Calculated properties

N3 Nb4 Ta2 [C2/m]
functional: PBEsol
density of states within about 0.4 eV of the Fermi energy: 0.401 states/eV per atom
alloy formation enthalpy from the P-31m parent compounds Nb2N and Ta2N: -4.140 meV/atom

TiCoSi [P31m], As substituting for Si (next to 3 Co and 6 Ti), 1 in 9
functional: r²SCAN
density of states within about 0.4 eV of the Fermi energy: 0.597 states/eV per atom
spin polarization around the Fermi energy: 5.43 %
net magnetic moment of the simulation cell (spin only): 3.827 Bohr magnetons
maximum local spin moment: 0.573 Bohr magnetons

Hg1 Mg2 [Pnma], Hg-site Al (Al(Hg)), 1 of 8 replaced
functional: LDA
density of states within about 0.4 eV of the Fermi energy: 0.335 states/eV per atom

WVSe2Te2 [P-6m2], I substituting for Te, 1 in 8
functional: r²SCAN
density of states within about 0.4 eV of the Fermi energy: 0.210 states/eV per atom
spin polarization around the Fermi energy: -36.40 %
net magnetic moment of the simulation cell (spin only): 3.003 Bohr magnetons
maximum local spin moment: 1.191 Bohr magnetons

HfTiSi2 [Pmn21]
functional: PBEsol
density of states within about 0.4 eV of the Fermi energy: 0.345 states/eV per atom

moncheite (PtTe2), Te-site Bi (Bi(Te)), 1 of 18 replaced
functional: PBE+D3(BJ)
remark: doubtful: the average over energy may be far from the value at the Fermi level itself, and can even change the other way
density of states within about 0.4 eV of the Fermi energy: 0.353 states/eV per atom

Nb1 S4 W1, two-dimensional structure
functional: GFN1-xTB (tight binding)
density of states within about 0.4 eV of the Fermi energy: 0.566 states/eV per atom

Al6 Co1 Ni2 [P-31m]
functional: PBE
density of states within about 0.4 eV of the Fermi energy: 0.576 states/eV per atom

NiAs-type CrSb [P63/mmc], (11-20) surface, 4.0 Å film
functional: r²SCAN
density of states within about 0.4 eV of the Fermi energy: 0.410 states/eV per atom
spin polarization around the Fermi energy: 65.63 %
maximum local spin moment: 3.531 Bohr magnetons

Pt2 Se3 Te1 [P3m1], Pt-site Fe (Fe(Pt)) (next to 3 Se and 3 Te), dopant: Fe, 25%
functional: LDA
density of states within about 0.4 eV of the Fermi energy: 0.643 states/eV per atom
spin polarization around the Fermi energy: -9.98 %
net magnetic moment of the simulation cell (spin only): 1.643 Bohr magnetons
maximum local spin moment: 1.723 Bohr magnetons

Ca1 Cu5 [P6/mmm], Ca-site Ta (Ta(Ca)), dopant: Ta, 25%
functional: revTPSS
density of states within about 0.4 eV of the Fermi energy: 0.511 states/eV per atom

Zr2CS MAX phase, S-site Se (Se(S)), 1 of 8 replaced
functional: revTPSS
density of states within about 0.4 eV of the Fermi energy: 0.234 states/eV per atom

As2 Si1 Zn1 [R3m], Zn-site Ga (Ga(Zn)), dopant: Ga, 14.3%
functional: PBE
density of states within about 0.4 eV of the Fermi energy: 0.175 states/eV per atom

Ba1 Li4 Na1 Si2 [Pmm2]
functional: LDA
remark: doubtful
density of states within about 0.4 eV of the Fermi energy: 0.419 states/eV per atom

H6 La1 Nd1 [R-3m], Nd-site Lu (Lu(Nd)), 1 of 4 replaced
functional: LDA
density of states within about 0.4 eV of the Fermi energy: 0.623 states/eV per atom
spin polarization around the Fermi energy: 96.50 %
net magnetic moment of the simulation cell (spin only): 9.533 Bohr magnetons
maximum local spin moment: 2.971 Bohr magnetons

Ag1 Al1 [Pm], neutral antisite Al on the Ag sublattice (Al(Ag)) (site 3 of 4), 32-site supercell
functional: PBEsol
density of states within about 0.4 eV of the Fermi energy: 0.321 states/eV per atom

beta-AuSe [C2/m], Au-site Hg (Hg(Au)) (4-fold site), 1 of 16 replaced
functional: PBE+D3(BJ)
density of states within about 0.4 eV of the Fermi energy: 0.233 states/eV per atom

Mo1 N2 Ti1 [P-6m2], N-site C (C(N)), 1 of 18 replaced
functional: r²SCAN
density of states within about 0.4 eV of the Fermi energy: 0.312 states/eV per atom

Se4 Ta1 W1 [P-3m1], Se-site As (As(Se)) (site 4 of 4), 1 of 24 replaced
functional: LDA
density of states within about 0.4 eV of the Fermi energy: 0.381 states/eV per atom

Mo2 W1 [P-3m1], W-site Zr (Zr(W)), 1 of 9 replaced
functional: r²SCAN
density of states within about 0.4 eV of the Fermi energy: 0.493 states/eV per atom

Se1 Ti1 [P63/mmc], neutral vacancy on the Se sublattice (V(Se)), 36-site supercell
functional: PBEsol
density of states within about 0.4 eV of the Fermi energy: 0.734 states/eV per atom

Ni1 Ru3 Si8 [Pm-3m]
functional: PBEsol
density of states within about 0.4 eV of the Fermi energy: 0.474 states/eV per atom
alloy formation enthalpy from the Fm-3m parent compounds NiSi2 and RuSi2: -38.69 meV/atom
modulus of rigidity (Hill average): 19.62 GPa
Hill-averaged Young's modulus: 56.75 GPa

C1 Hf1 N3 Ti3 [P4/mmm], neutral vacancy on the Hf sublattice (V(Hf)), 32-site supercell
functional: rVV10
density of states within about 0.4 eV of the Fermi energy: 0.337 states/eV per atom

La1 Pd2 Sb2 [P4/nmm], Pd-site Li (Li(Pd)) (4-fold site), dopant: Li, 12.5%
functional: PBEsol
remark: doubtful: the average over energy may be far from the value at the Fermi level itself, and can even change the other way
density of states within about 0.4 eV of the Fermi energy: 0.391 states/eV per atom